Calculated properties

DFT (r2SCAN) gives substitutional Ru on the Ta site in Ta2AlC in #194 a Ru site moment, m(Ru) of 0.0 μ_B, a V_rel of -3.2 Å³, a minimum Ru-C distance of 2.19 angstrom and a minimum Ru-Al distance of 2.71 angstrom.
DFT (r2SCAN) gives diffusion of interstitial Ru in dititanium nitride in #136 a Ru magnetic moment in the lowest-energy configuration of 0.0 μ_B, a defect relaxation volume in the ground state of 15.1 Å³ and a minimum Ru-Ti distance in the ground state of 2.04 angstrom.
DFT (r2SCAN) predicts that Ru migration by the interstitial mechanism in Hf in P63/mmc has a Ru magnetic moment at the saddle point of 0.0 μ_B, a defect relaxation volume in the saddle-point configuration of 19.5 Å³ and a minimum Ru-Hf distance at the transition state of 2.34 angstrom.
r2SCAN+rVV10 on rescaled PBEsol geometries gives the Ru solute atom at the (111) surface of copper in #225 (unreconstructed, with the B step (close-packed, with a triangular microfacet), on the vicinal (332) surface with terraces 11.7 Å wide, one Ru per 7.6 Å of step, with Ru attached to the step as an adatom) (remark: relaxed with another moment than this method's) a Ru site moment, m(Ru) of 2.1 μ_B.
DFT (r2SCAN) gives diffusion of interstitial Ru in hafnium diboride in #191 a Ru magnetic moment in the lowest-energy configuration of 0.0 μ_B, a defect relaxation volume in the ground state of 29.4 Å³, a minimum Ru-B distance in the ground state of 2.01 angstrom and a minimum Ru-Hf distance in the ground state of 2.60 angstrom.
RPBE on r2SCAN geometries gives substitutional Ru on the O site in iridium dioxide in #136 a Ru site moment, m(Ru) of 0.87 μ_B.
DFT (r2SCAN) gives a Ru substitutional in aluminum in #225 (108-site supercell) a Ru site moment, m(Ru) of 0.00 μ_B.
DFT (r2SCAN) gives diffusion of interstitial Ru in tungsten disilicide in #139 a Ru magnetic moment at the saddle point of 0.36 μ_B, a defect relaxation volume in the saddle-point configuration of 25.8 Å³, a minimum Ru-Si distance at the transition state of 2.14 angstrom and a minimum Ru-W distance at the transition state of 2.45 angstrom.